Task: estimate the DFT-PBEsol result for rhombohedral Cr3 Ge2 Mo3 (R32).
Answer: density 9.202 g/cm³, mean distance to the nearest neighbour 2.426 Å, lattice constant a 6.707 Å, lattice constant c 8.187 Å and mean distance from the Ge site to its 12 nearest neighbours 2.649 Å